Simulation summary

wurtzite BeO, Ti$_\text{i}$ / HSE / closest titanium–oxygen distance, charge state +4 1.81 Å / closest titanium–beryllium distance, charge state -3 1.98 Å / closest titanium–beryllium distance, charge state -4 1.95 Å
rutile GeO2 (P42/mnm) with Ti on 6.25% of the Ge sites (2.2×10²¹ cm⁻³), periodic array of neutral dopants, at the undoped r2SCAN lattice, no spin-orbit coupling / TASK on r2SCAN geometries (remark: not checked against measurements) / v$_{doped}$/v$_{undoped}$ (conduction band velocity, supercell folding corrected, at the filling level for one electron per dopant) 0.98 / conduction-band spectral weight after unfolding, at the energy one electron per impurity atom would reach 88 % / site-projected CB weight on Ti (at the filling level for 1 electron/dopant) 3.1 % / projected weight of the undoped conduction band on the atom to be replaced, at the level one electron per dopant would reach 3.5 %
hydroxylated α-cristobalite SiO$_{2}$(101) (single silanols, 4.9 OH/nm²), Ni atom (in CHNiO2; bonded to 2 O and C, and to 2 O of the surface) of the adsorbed product of the step O-Ni(C5H5)* + HCOOH → O-Ni(O2CH)* + CpH (earlier: NiCp2 binds at O-H and loses Cp as CpH), coverage 0.61 × 10¹⁴ cm⁻² / HSE06 ΔSCF on r2SCAN+rVV10 geometries (remark: not checked against measurements; the product may have lower forms; less sure, as electrons probably drifted into a level that the hole pulls down; about the mean of a spin-split line; functionals disagree widely; less sure for a transition metal in a compound) / Ni 2p3/2 chemical shift referenced to the nickel atom bonded to 4 C in the free Ni(CO)$_{4}$ molecule 1.15 eV
bare (10$\bar{1}$0) surface of AlN, etch step *AlCl + HCl(g) → *AlCl-Cl + H (on 1 N), where Cl is shared with Al (HCl splitting its H-Cl bond; once the site has reacted with 1 HCl), 0.93 nm² surface cell / r2SCAN+rVV10 (remark: the molecule first splits at other atoms; the saddle covers only a later part of the step) / Al-Cl distance at the transition state (a bond that the reaction forms) 2.53 Å / scissile Cl–H bond length in the transition structure 2.95 Å